Computed values

Formula	Space group	System	Functional	Remark	¹¹⁵In nuclear quadrupole coupling constant [MHz]
indium gallium zinc oxide	P2/m	complex formed by fluorine at an interstitial site and gallium-site aluminum, Ga and Zn ordered in rows, charge 0, spin 1/2, about C1 symmetry, nucleus: In with 6 O at 2.14 to 2.25 Å, 4.94 Å from the atom with the most spin	r2SCAN on HSE06 geometries	the sign means little, as η is near 1	-161